First-principles data

triclinic Tl2B4O7 (P-1, #2) / r2SCAN meta-GGA / heat of formation -2.23 eV per atom
Ta2Fe21B6 (Fm-3m) / r2SCAN meta-GGA / first-neighbor distance r(Fe–B) 2.11 Å / first-neighbor distance r(Fe–Fe) 2.36 Å / first-neighbor distance r(Ta–Fe) 2.50 Å
trigonal Ba2SrIn2 (P-3m1, #164) / r2SCAN meta-GGA / plasma energy 0.95 eV / RMS Fermi velocity 2.72 ×10⁵ m/s / ρ_0 × λ 172 ×10⁻¹⁶ Ω m² / ω_p,min 0.92 eV / largest principal plasma frequency 0.96 eV / resistivity scaling figure of merit ρλ for the best axis 167 ×10⁻¹⁶ Ω m²
rhombohedral Y4Cu2AuZn (R-3m, #166) / r2SCAN meta-GGA / mean Bader basin volume V_Bader of Y 16.6 Å³ / mean Bader basin volume V_Bader of Cu 24.9 Å³ / mean Bader basin volume V_Bader of Au 32.5 Å³ / mean Bader basin volume V_Bader of Zn 25.9 Å³
rhombohedral Sc2InC (R-3m, #166) / r2SCAN meta-GGA / interband ε_2 at 3 eV 13 / interband ε_2 at 5 eV 6.9
Mg2Pd7Sb2 (Imm2) / r2SCAN meta-GGA / volume-specific absorption cross-section σ_abs/V of a small sphere in H₂O (400–700 nm) 24 μm²/μm³ / volume-specific absorption cross-section σ_abs/V of a small sphere in H₂O (700–1350 nm) 5.6 μm²/μm³
rhombohedral Ca4Pu3ZrN8 (R-3m, #166) / r2SCAN meta-GGA / first-neighbor distance r(Zr–N) 2.30 Å / first-neighbor distance r(Pu–N) 2.34 Å / first-neighbor distance r(Ca–N) 2.53 Å
monoclinic Ag5ZnAl6 (C2/m, #12) / r2SCAN meta-GGA / bulk modulus B 99 GPa
orthorhombic Cs2PdICl3 (Amm2, #38) / r²SCAN+rVV10 / m_e* 1.10 mₑ
tetragonal YIn8 (I4/mmm, #139) / r2SCAN meta-GGA / average Y Bader charge 1.51 e / average In Bader charge -0.19 e
monoclinic Li2PbI4 (C2/m, #12) / r²SCAN shifted to the HSE06 gap+SOC / n (λ = 589 nm, E at 5° to c) 2.41 / refractive index at 589 nm nearly normal to the bc plane 2.57 / RI at 589 nm (along b) 2.59
orthorhombic Ca2NiCu2 (Immm, #71) / r2SCAN meta-GGA / density of states at the Fermi level 0.51 per eV per atom